## CoAl5 [P-3m1]
DFT-HSE06 results
remark: doubtful: it includes the strain energy of another functional's geometry
formation energy: -0.07 eV per atom

## Sr2MgNiIn6 [P-3m1]
BEEF-vdW results
remark: doubtful: it includes the strain energy of another functional's geometry
formation energy: -0.24 eV per atom

## Zn3TaNb2F18 [Immm]
DFT-r2SCAN results
formation energy: -2.93 eV per atom

## Ta4W5Mo [P4/mmm]
DFT-HSE06 results
remark: doubtful: it includes the strain energy of another functional's geometry
formation energy: -0.10 eV per atom

## AlAsSiS [P3m1]
r2SCAN+D4+SOC results
formation energy: -0.59 eV per atom

## Pt4BiSb3Se4 [Cm]
DFT-r2SCAN results
formation energy: -0.44 eV per atom

## Sc6IrRh3Cu2 [Cm]
DFT-r2SCAN results
formation energy: -0.82 eV per atom

## Ru5Ni6Co [Immm]
PET-OMat-S (machine-learned potential) results
formation energy: 0.16 eV per atom

## Ti2NbZn [I4/mmm]
DFT-HSE06 results
remark: doubtful: it includes the strain energy of another functional's geometry
formation energy: -0.04 eV per atom

## TiNb5Rh4Cu4Al2 [Fmm2]
mBEEF results
remark: doubtful: it includes the strain energy of another functional's geometry
formation energy: -0.31 eV per atom

## BaSr2S3 [C2/c]
DFT (LDA) results
remark: doubtful: it includes the strain energy of another functional's geometry
formation energy: -2.26 eV per atom

## BaSrNi2Zn2Ge4 [C222]
SevenNet-0 (machine-learned potential) results
formation energy: -0.44 eV per atom

## ZnCd3STe3 [R3m]
DFT-HSE06 results
formation energy: -0.60 eV per atom

## Ti4NbW3Cu4 [I4mm]
DFT (LDA) results
remark: doubtful: it includes the strain energy of another functional's geometry
formation energy: -0.11 eV per atom

## Hg2Zn2STe3 [Cm]
DFT-r2SCAN results
formation energy: -0.39 eV per atom

## monazite-type LaVO4
DFT-PBEsol results
formation energy: -3.07 eV per atom